Computed values

Ba2CuN2 (I4/mmm), neutral copper vacancy, 25-atom supercell, referenced to the pure elements / DFT-r2SCAN / ΔE_f 2.80 eV
Sc3InAl2N6 (P-3m1), neutral Al vacancy, 48-atom cell / TPSSh (remark: doubtful: the moment doesn't fit the electron count, so bands are partly filled on this k-mesh) / computed largest E_g near the Fermi energy 1.505 eV / computed HOMO-LUMO energy gap ΔE_HL 0.000 eV / total spin moment m_s of the cell 2.333 μ_B / largest single-site spin moment (m_max) 0.276 μ_B
TaRu2Fe (Fm-3m) / PBEsol+DMFT / maximum long-time d-shell magnetic moment in the paramagnetic phase 2.803 μ_B / largest instantaneous d-shell magnetic moment 2.974 μ_B
Pt8In (I4/mmm) / DFT-r2SCAN / bulk elastic modulus 248 GPa
Ge8SSe2Te5 (Pm), neutral sulfur antisite on the selenium site (6-fold site), 32-atom supercell, referenced to the pure elements / DFT-HSE06 / ΔE_f 0.11 eV
Bi4Ta2O11 (P-1), Hf substituting for Ta (site 1 of 2), 1 in 4 / SCAN / computed largest E_g near the Fermi energy 2.534 eV / computed HOMO-LUMO energy gap ΔE_HL 0.192 eV
Pd2NiZn (Fm-3m) / DFT-PBEsol / largest single-site spin moment (m_max) 0.489 μ_B
low-pressure magnesium boron nitride / r²SCAN0 / computed largest E_g near the Fermi energy 3.573 eV / computed HOMO-LUMO energy gap ΔE_HL 3.573 eV
HfZr6In (P4/mmm), neutral indium self-interstitial, supercell of 32 atoms / DFT-HSE06 / density of electronic states g(E) within roughly 0.4 eV on either side of the Fermi level 0.863 states/eV per atom
CoO8Cl2 (R-3), two-dimensional (2D) nanosheet, 2-layer slab / rVV10 (remark: doubtful) / electron effective mass m* 6.67 m₀
CdNiF4, (010)-oriented film, ~10 Å slab cut parallel to the {110} planes of the tetragonal parent structure / DFT-PBEsol / total magnetic moment per atom 0.33 μB/atom
Au8Ge (I4/mmm), (1 1 0)-oriented surface, 18.5 Å thick layer / DFT-PBEsol / surface energy 1.13 J m-2
Ti6GaSi (P-6m2), neutral titanium vacancy (site 1 of 2), 24-atom supercell, referenced to the pure elements / DFT-HSE06 (remark: doubtful: it includes the strain energy of another functional's geometry) / ΔE_f 2.03 eV
CrMnAl2 (P4mm), (110) surface, 6.1 Å film / DFT-HSE06 (remark: doubtful: it includes the strain energy of another functional's geometry) / surface energy 1.92 J m-2
LuSn2 (Cmcm), (001) surface, 6.4 Å film / DFT-HSE06 / computed bandgap energy 0.00 eV
Ca2Mg6Y (P6/mmm) / HSEsol (remark: doubtful) / density of electronic states g(E) within roughly 0.2 eV on either side of the Fermi level 0.634 states/eV per atom
ZrMoSe3Te (P3m1), antimony-for-selenium substitution (site 2 of 3), substitution level 1/12 / DFT-HSE06 (remark: doubtful: it includes the strain energy of another functional's geometry) / substitution energy E_sub 1.65 eV
MnRh3Ga2 (P-3m1), neutral gallium vacancy, supercell of 36 atoms / optB88-vdW / density of electronic states g(E) within roughly 0.4 eV on either side of the Fermi level 0.504 states/eV per atom / degree of spin polarisation around E_F 41.71 % / total spin moment m_s of the cell 25.03 μ_B / largest single-site spin moment (m_max) 3.474 μ_B
TlFeSe2 (C2/m), (1 0 0)-oriented surface, 10.3 Å thick layer / DFT (LDA) (remark: not the ground state; doubtful) / work function Φ 4.18 eV
Ni2As (Fm-3m), gallium-for-arsenic substitution, x_Ga = 12.5% / PBEsol+DMFT / maximum long-time d-shell magnetic moment in the paramagnetic phase 0.100 μ_B / largest instantaneous d-shell magnetic moment 1.001 μ_B
MgFeBi2O6 (R3), scandium-for-magnesium substitution, substitution level 1/4 / HSE12s / total spin moment m_s of the cell 17 μ_B / largest single-site spin moment (m_max) 4.299 μ_B
NaCl-type magnesium selenide, platinum-for-magnesium substitution, substitution level 1/16 / DFT-PBEsol (remark: doubtful) / computed largest E_g near the Fermi energy 0.672 eV [experiment: undoped MgSe (zinc blende, F-43m): band gap 4.05 eV (300 K)]
HfZr2TiN4 (P-6m2) / DFT-PBEsol / formation energy from the elements -1.82 eV atom⁻¹
kononovite (NaMgSO4F) / DFT-r2SCAN / computed largest E_g near the Fermi energy 6.771 eV / computed HOMO-LUMO energy gap ΔE_HL 6.771 eV